formula; space group; case; functional; remark; result
rhombohedral Ga7S10; R32; hole transport; r2SCAN + SOC; The holes are so heavy that they may hop rather than move in bands, which the calculation assumes; "Seebeck coefficient at 900 K (doping 1e+18 per cm³) 795 μV/K; Seebeck coefficient at 900 K (doping 1e+19 per cm³) 597 μV/K; Seebeck coefficient at 900 K (doping 1e+20 per cm³) 398 μV/K; Seebeck coefficient at 900 K (doping 1e+21 per cm³) 199 μV/K"
Cu2AuSbS4; I-42m; electrons; r2SCAN + SOC; The undoped crystal's own electrons and holes change the coefficient by 10 μV/K or more up to 10²⁰ per cm³ at 300 K, up to 10²⁰ at 600 K and up to 10²¹ at 900 K, and the second set's often at heavier doping and lower temperature too. Those values, of which some even have their sign reversed, hang on the overlap, and on giving electrons and holes the same relaxation time. r2SCAN can close a real gap. HSE06 gives these bands a gap of 0.34 eV; "Seebeck coefficient at 900 K (doping 1e+18 per cm³) 24 μV/K; Seebeck coefficient at 900 K (doping 1e+19 per cm³) 21 μV/K; Seebeck coefficient at 900 K (doping 1e+20 per cm³) -10 μV/K; Seebeck coefficient at 900 K (doping 1e+21 per cm³) -81 μV/K"
SrAgScSe3; P21/m; electrons; HSE06 + SOC; -; "Seebeck coefficient at 900 K (doping 1e+18 per cm³) -580 μV/K; Seebeck coefficient at 900 K (doping 1e+19 per cm³) -382 μV/K; Seebeck coefficient at 900 K (doping 1e+20 per cm³) -192 μV/K; Seebeck coefficient at 900 K (doping 1e+21 per cm³) -52 μV/K"
α-quartz-type GaAsO4; -; hole transport; HSE06 + SOC; The holes are so heavy that they may hop rather than move in bands, which the calculation assumes; "Seebeck coefficient at 900 K (doping 1e+18 per cm³) 892 μV/K; Seebeck coefficient at 900 K (doping 1e+19 per cm³) 694 μV/K; Seebeck coefficient at 900 K (doping 1e+20 per cm³) 496 μV/K; Seebeck coefficient at 900 K (doping 1e+21 per cm³) 296 μV/K"
cubic Mg6Bi2PN; Fm-3m; mobile electrons; HSE06 + SOC; -; "Seebeck coefficient at 900 K (doping 1e+18 per cm³) -347 μV/K; Seebeck coefficient at 900 K (doping 1e+19 per cm³) -369 μV/K; Seebeck coefficient at 900 K (doping 1e+20 per cm³) -196 μV/K"
orthorhombic AgZn2F5; Cmcm; hole transport; r2SCAN + SOC; -; "Seebeck coefficient at 900 K (doping 1e+18 per cm³) 827 μV/K; Seebeck coefficient at 900 K (doping 1e+19 per cm³) 629 μV/K; Seebeck coefficient at 900 K (doping 1e+20 per cm³) 430 μV/K; Seebeck coefficient at 900 K (doping 1e+21 per cm³) 228 μV/K"
monoclinic SrCuSbOSe2; P21/m; mobile electrons; HSE06 + SOC; -; "Seebeck coefficient at 900 K (doping 1e+18 per cm³) -641 μV/K; Seebeck coefficient at 900 K (doping 1e+19 per cm³) -443 μV/K; Seebeck coefficient at 900 K (doping 1e+20 per cm³) -247 μV/K; Seebeck coefficient at 900 K (doping 1e+21 per cm³) -79 μV/K"
orthorhombic BaLaAuTe2Se; Cmcm; mobile electrons; HSE06 + SOC; -; "Seebeck coefficient at 900 K (doping 1e+18 per cm³) -609 μV/K; Seebeck coefficient at 900 K (doping 1e+19 per cm³) -413 μV/K; Seebeck coefficient at 900 K (doping 1e+20 per cm³) -227 μV/K; Seebeck coefficient at 900 K (doping 1e+21 per cm³) -85 μV/K"
monoclinic K3CaHP2O8; C2/m; mobile electrons; HSE06 + SOC; -; "Seebeck coefficient at 900 K (doping 1e+18 per cm³) -550 μV/K; Seebeck coefficient at 900 K (doping 1e+19 per cm³) -353 μV/K; Seebeck coefficient at 900 K (doping 1e+20 per cm³) -168 μV/K"
orthorhombic Ba2SiO4; Pnma; hole transport; r2SCAN + SOC; -; "Seebeck coefficient at 900 K (doping 1e+18 per cm³) 838 μV/K; Seebeck coefficient at 900 K (doping 1e+19 per cm³) 640 μV/K; Seebeck coefficient at 900 K (doping 1e+20 per cm³) 442 μV/K; Seebeck coefficient at 900 K (doping 1e+21 per cm³) 242 μV/K"
monoclinic C2H3CuN4S; P21/c; hole transport; HSE06 + SOC; The holes are so heavy that they may hop rather than move in bands, which the calculation assumes; "Seebeck coefficient at 900 K (doping 1e+18 per cm³) 826 μV/K; Seebeck coefficient at 900 K (doping 1e+19 per cm³) 628 μV/K; Seebeck coefficient at 900 K (doping 1e+20 per cm³) 429 μV/K; Seebeck coefficient at 900 K (doping 1e+21 per cm³) 229 μV/K"
hexagonal SiO2; P6322; hole transport; r2SCAN + SOC; -; "Seebeck coefficient at 900 K (doping 1e+18 per cm³) 830 μV/K; Seebeck coefficient at 900 K (doping 1e+19 per cm³) 632 μV/K; Seebeck coefficient at 900 K (doping 1e+20 per cm³) 434 μV/K; Seebeck coefficient at 900 K (doping 1e+21 per cm³) 236 μV/K"
monoclinic Na5Hf2F13; C2/m; mobile electrons; HSE06 + SOC; -; "Seebeck coefficient at 900 K (doping 1e+18 per cm³) -587 μV/K; Seebeck coefficient at 900 K (doping 1e+19 per cm³) -390 μV/K; Seebeck coefficient at 900 K (doping 1e+20 per cm³) -204 μV/K; Seebeck coefficient at 900 K (doping 1e+21 per cm³) -84 μV/K"
orthorhombic BaGe6N8; Imm2; mobile electrons; HSE06 + SOC; -; "Seebeck coefficient at 900 K (doping 1e+18 per cm³) -691 μV/K; Seebeck coefficient at 900 K (doping 1e+19 per cm³) -493 μV/K; Seebeck coefficient at 900 K (doping 1e+20 per cm³) -299 μV/K; Seebeck coefficient at 900 K (doping 1e+21 per cm³) -128 μV/K"
monoclinic Sr2NbN3; C2/c; mobile electrons; r2SCAN + SOC; -; "Seebeck coefficient at 900 K (doping 1e+18 per cm³) -793 μV/K; Seebeck coefficient at 900 K (doping 1e+19 per cm³) -595 μV/K; Seebeck coefficient at 900 K (doping 1e+20 per cm³) -396 μV/K; Seebeck coefficient at 900 K (doping 1e+21 per cm³) -198 μV/K"
tetragonal CsAuBr3 perovskite; I4/mmm; holes; HSE06 + SOC; -; "Seebeck coefficient at 900 K (doping 1e+18 per cm³) 178 μV/K; Seebeck coefficient at 900 K (doping 1e+19 per cm³) 396 μV/K; Seebeck coefficient at 900 K (doping 1e+20 per cm³) 228 μV/K; Seebeck coefficient at 900 K (doping 1e+21 per cm³) 78 μV/K"